First-principles data

When a surface Ir atom (bonded to 9 Ir, and to O of the adsorbate; 1.2 Å below the adsorbate-free surface's top heavy atom) beside intact adsorbed iPrOH on Ir(111)-(2×2) with 0.25 ML of O in fcc sites (areal coverage of 0.98 per square nanometer) is calculated with r2SCAN+rVV10, the shortest bond length Ir-Ir is 2.70 Å, the longest bond length Ir-Ir is 2.73 Å and the bond length Ir-O (to the adsorbate) is 2.18 Å.

We ran LAK + defect scattering theory on off-center H on Co's site in CoSi in P213 (remark: not checked against measurements; only the initial slope, as a whole at.% may add far less; may not be converged with the cell's size) and found that its residual resistivity in the dilute limit is 381 μΩ cm per at.%.

When an isolated Cu adatom on Ta(110) with 25% Ir in the top layer is calculated with transition-state theory on r2SCAN+rVV10 (remark: not checked against measurements; the added element's arrangement is assumed), the rate per path of hopping in the easiest direction (25 °C) is 2600 s⁻¹, the rate per path of hopping in the easiest direction (100 °C) is 160000 s⁻¹, the rate per path of hopping in the easiest direction (250 °C) is 1.7e+07 s⁻¹ and the rate per path of hopping in the easiest direction (400 °C) is 2.3e+08 s⁻¹.

We ran HSE06 on r2SCAN+rVV10 geometries on an unsupported 8-cation-layer Hf0.5Zr0.5O2 (110) slab cleaved from the tetragonal P42/nmc phase (orientation given in the axes of a 3.6 × 3.6 × 5.2 Å cell, Hf planes alternating with Zr planes, 2 H2O per surface, in-plane cell area 26 Å²) (remark: not checked against measurements; it may have no barrier to the lower form; sensitive to the arrangement of H; only metastable; the k-mesh can miss a band edge) and found that its electron affinity (from the bulk band edge, mean of both faces) is 0.79 eV.

We ran r²SCAN on Mo at the Cu(111)/β-Si3N4(0001) coincidence interface (1 solute per 0.50 nm², 9:1 surface unit cell match, twist angle 0°, Si3N4 strain -0.3% and -0.3%) (remark: not checked against measurements; an idealized interface, with no sites tried inside the Si3N4) and found that its segregation energy from a substitutional site in bulk Cu (negative if bound) (most stable site) is -0.63 eV.

We ran HSE06 on r2SCAN+rVV10 geometries on polar orthorhombic Hf0.25Zr0.75O2 with Ce substituting for 6.25% of the cations (no applied stress, one quasirandom Zr23Hf7Ce2O64 supercell, single-domain homogeneous reversal, Pbcm-mediated, O crossing from one side of the cation planes to the other) and found that its computed band gap (at the transition state) is 4.0 eV.

We ran r2SCAN + T-matrix and Boltzmann transport on substitutional Ru (Ru_Ge) in Ge (defect conc. 1E20/cm³, charge 0) (remark: this method missed its lab check) and found that its mean phonon-defect scattering rate from the force-constant change alone (0.5 THz) is 0.0068 ns⁻¹, its mean phonon-defect scattering rate from the force-constant change alone (1 THz) is 0.12 ns⁻¹, its mean phonon-defect scattering rate from the force-constant change alone (1.5 THz) is 0.88 ns⁻¹, its mean phonon-defect scattering rate from the force-constant change alone (2 THz) is 9.2 ns⁻¹, its mean phonon-defect scattering rate from the force-constant change alone (3 THz) is 36 ns⁻¹ and its mean phonon-defect scattering rate from the force-constant change alone (4 THz) is 7.5 ns⁻¹.

When Zn-Si co-doped wurtzite AlN with 8.33% Zn and 8.33% Si on the cation sites (ε = +2% (biaxial), (0001) film, Al40Zn4Si4N48 SQS supercell, collective wurtzite-to-wurtzite inversion via the layered-hexagonal geometry) is calculated with r²SCAN (remark: the same calculation in r2SCAN+rVV10 missed its lab check; real films switch at far lower fields), the intrinsic coercive field from the path's steepest slope (forward) is 31.6 MV/cm and the intrinsic coercive field from the path's steepest slope (backward) is 32.2 MV/cm.

We ran PBEsol on Be-Sn co-doped wurtzite AlN with 16.7% Be and 16.7% Sn on the cation sites (fully relaxed, single Al32Be8Sn8N48 SQS) (remark: the same calculation in r2SCAN+rVV10 missed its lab check) and found that its electromechanical coupling kt² is 6.1 %.

When ZrO2 (polar orthorhombic Pca2₁) doped with Ni on 3.12% of the cation sublattice and charge-balanced by vacancies on 1.56% of O sites (unstressed, a single quasi-random Zr31NiO63 supercell, uniform P reversal in which polar and spacer layers trade places) is calculated with LDA (remark: not checked against measurements), the switching barrier is 46.0 meV per formula unit, the energy of the reversed state relative to the start, with the dopants left in place is 25.9 meV per formula unit and the spontaneous polarization (half the charge switched along c) is 52.1 μC/cm².

When the aqueous reaction HF + SiH(GeH3)2(SiH3) → SiHF(GeH3)2 + SiH4 (undissociated molecules at 1 mol/L in pure water, no explicit solvent) is calculated with LC-ωPBE-D3(BJ)/SMD//B3LYP-D4 (remark: checked against only a few measurements; the continuum hydrates HF too weakly), the Gibbs energy of reaction at 25 °C is -80.3 kJ/mol.

We ran transition-state theory on HSE06-D3(BJ)//r2SCAN+rVV10 with a CCSD(T) cluster correction on the etch step (*O)2Si(OH)2 + H3PO4(g) → (*O)Si(OH)2(OPO(OH)2) + *OH (H3PO4 breaking the Si-O back bond; once the site has reacted with 1 H2O) on OH-functionalized amorphous SiO2 at 4.1 OH/nm² (Si site with initial Si-O bond lengths of 1.61, 1.63, 1.63 and 1.63 Å, cleavage of the 1.63 Å bond, 1.45 nm² surface cell) (remark: r2SCAN+rVV10 missed its lab check on barriers; a higher saddle may lie on the way; one patch of a glass that a learned potential made; one site of one small amorphous model; the surface is metastable, as it has a lower form) and found that its log10 of the rate of crossing the barrier in s⁻¹ (from the gas at 1 Torr, per free site, 250 °C) is 0.4, its log10 of the rate of crossing the barrier in s⁻¹ (from the gas at 1 Torr, per free site, 600 °C) is -0.2, its log10 of the rate constant of crossing the barrier in s⁻¹ (from the adsorbed state, 25 °C) is -8.1, its log10 of the rate constant of crossing the barrier in s⁻¹ (from the adsorbed state, 250 °C) is 0.7 and its log10 of the rate constant of crossing the barrier in s⁻¹ (from the adsorbed state, 600 °C) is 5.4.

We ran ωB97M-V/SMD//B3LYP-D4 on the cleavage of the Ga–O bond in the Ga(OH)2(H2O)–OSn(OH)3 cluster (a model of In, Ga, Zn or Sn oxide, e.g. IGZO or ITO) by aqueous HF (with 3 extra explicit water molecules and 1 M etchant, route where the new group first attaches to the metal) (remark: this method missed its lab check; includes the metal's uptake of water; the metal may hold too few waters; forms with a further bridge, which can be much lower, were left out) and found that its Gibbs energy of the reactant complex relative to the separated reactants (25 °C) is -28.0 kJ/mol, its Gibbs energy of the first transition state relative to the separated reactants (Ga-F forms and H transfer, 25 °C) is -12.1 kJ/mol, its Gibbs energy of the intermediate relative to the separated reactants (with the bond whole and a new group other than water on the metal, 25 °C) is -84.3 kJ/mol, its Gibbs energy of the second transition state relative to the separated reactants (Ga-O breaks, 25 °C) is -36.5 kJ/mol and its Gibbs energy of the product complex relative to the separated reactants (25 °C) is -47.7 kJ/mol.

When a C atom occupying a Ge lattice site (C_Ge) in zinc-blende GeSi is calculated with DD-RSH-CAM, the only stable charge is 0.00 e.

We ran PBEsol at r2SCAN's lattice on a complex of a missing Si atom and H at an interstitial site (v_Si–H_i) in tetragonal HfSiO4 in I41/amd, tetragonal (charge state -3, C1 symmetry, close to Cs) and found that its bond length H-O (at the defect) is 1.008 Å and its distance H···O (to the nearest acceptor that the defect's H faces) is 1.815 Å.

When the reaction HiPr-amd* → iPr-amd* + H* on Al/Co-terminated CoAl(110) (HiPr-amd: N,N'-diisopropylacetamidine, iPr-amd: N,N'-diisopropylacetamidinate) is calculated with optB88-vdW//rev-vdW-DF2 (remark: the same calculation in rev-vdW-DF2 missed its lab check), the energy of the transition state relative to the gas-phase reactant is -0.97 eV.